PBE+D3(BJ) gives a Sb_W center in MoS2Se2W in P-6m2, hexagonal (1 in 4) a substitutional energy of 4.7 eV. r²SCAN+D3(BJ) gives Ga2SeTe in P-3m1, trigonal an electron effective mass of 0.29 m₀. GGA-PBE predicts that HgLi2Mg in P4/mmm, tetragonal has a mean density of states in a window of roughly ±0.4 eV centred on E_F of 0.369 states/eV per atom, a G_Hill of 16.36 GPa, a VRH Young's modulus of 41.59 GPa, a ν_H of 0.271, a longitudinal wave velocity of the polycrystalline aggregate of 3.159 km s⁻¹ and a polycrystalline transverse sound velocity of 1.770 km s⁻¹. GGA-PBE gives a neutral V_Al center (next to 8 Al, 2 Ta and 2 Ti) in Al9NbTaTi in Fmm2, orthorhombic (36-atom cell, from the pure elements) an E_f of 2.5 eV.